Calculated properties

trigonal HgZn2SeTe2 [P3m1, #156], substitutional As on the Se site (next to 4 Zn), 1 in 6; PBEsol+D3 (remark: doubtful); total spin moment m_s of the cell 0.261 μB; maximum spin magnetic moment on a single atom 0.052 μB
cubic K4MnCl6 [Im-3m, #229], substitutional I on the Cl site, 1 in 18; DFT (r2SCAN); total spin moment m_s of the cell 15 μB; maximum spin magnetic moment on a single atom 4.571 μB
monoclinic Sn2GeSi11 [Cm, #8], neutral Si vacancy (site 11 of 11), 42-atom cell; DFT (LDA) (remark: doubtful: the moment doesn't fit the electron count, so bands are partly filled on this k-mesh); total spin moment m_s of the cell 1.067 μB; maximum spin magnetic moment on a single atom 0.079 μB
trigonal Hf3Sn2S5Se5 [P3m1, #156], substitutional In on the Sn site (site 2 of 2), 1 in 6; r2SCAN+rVV10 (remark: doubtful: the moment doesn't fit the electron count, so bands are partly filled on this k-mesh); total spin moment m_s of the cell 0.750 μB; maximum spin magnetic moment on a single atom 0.189 μB
trigonal TiSn3SSe7 [P3m1, #156], substitutional P on the Se site (site 4 of 7), 1 in 28; DFT (LDA) (remark: doubtful: the moment doesn't fit the electron count, so bands are partly filled on this k-mesh); total spin moment m_s of the cell 0.515 μB; maximum spin magnetic moment on a single atom 0.079 μB
CdSbO3 [R3], neutral F interstitial, 30-atom cell; TASK (remark: doubtful); total spin moment m_s of the cell 0.154 μB; maximum spin magnetic moment on a single atom 0.043 μB
rhombohedral YSiO [R-3m, #166], neutral Si vacancy, 24-atom cell; hybrid DFT (HSE06) (remark: doubtful); total spin moment m_s of the cell 0.500 μB; maximum spin magnetic moment on a single atom 0.050 μB
orthorhombic In2Al2P3As [Fmm2, #42], substitutional Sn on the As site, 1 in 4; DFT (LDA) (remark: doubtful); total spin moment m_s of the cell 0.244 μB; maximum spin magnetic moment on a single atom 0.082 μB
α-Li2O, substitutional Mo on the Li site, 1 in 32; Hartree-Fock; total spin moment m_s of the cell 5 μB; maximum spin magnetic moment on a single atom 3.861 μB
trigonal Mo3SnS5Se3 [P3m1, #156], neutral Se-on-Mo antisite defect (next to 6 S), 36-atom cell; r2SCAN+D3(BJ) (remark: doubtful); total spin moment m_s of the cell 0.184 μB; maximum spin magnetic moment on a single atom 0.078 μB
monoclinic MgB7 [C2/m, #12], substitutional O on the B site (site 1 of 5), 1 in 56; r2SCAN+D3(BJ)-ATM; total spin moment m_s of the cell 1 μB; maximum spin magnetic moment on a single atom 0.105 μB
orthorhombic ZrRhPdNi [Pmmm, #47], substitutional Zn on the Rh site, 1 in 8; DFT-PBEsol (remark: doubtful); total spin moment m_s of the cell 0.000 μB
epsilon-FeSi, substitutional Sn on the Fe site, 6.25% Sn; DFT (r2SCAN) (remark: doubtful: the moment doesn't fit the electron count, so bands are partly filled on this k-mesh); total spin moment m_s of the cell 10.38 μB; maximum spin magnetic moment on a single atom 1.209 μB
monoclinic ZnWO4 [P2/c, #13], substitutional Sn on the W site, 1 in 4; DFT-PBEsol; total spin moment m_s of the cell 1.99 μB; maximum spin magnetic moment on a single atom 0.366 μB
melilite-type K2CoV2O7, substitutional N on the O site (next to 2 V), 1 in 14; DFT-PBEsol; total spin moment m_s of the cell 7 μB; maximum spin magnetic moment on a single atom 2.531 μB
orthorhombic BaSi2, substitutional Re on the Si site (site 2 of 3), 1 in 16; DFT (r2SCAN); total spin moment m_s of the cell 1.081 μB; maximum spin magnetic moment on a single atom 0.731 μB